Calculated properties

NaZn2AlS4 (I-42m)
functional: MACE-MPA-0 (machine-learned potential)
Voigt–Reuss–Hill shear modulus: 20.28 GPa
VRH Young's modulus: 54.41 GPa
elastic modulus C11: 81.26 GPa
elastic modulus C12: 47.71 GPa
elastic modulus C13: 50.00 GPa
elastic modulus C33: 62.02 GPa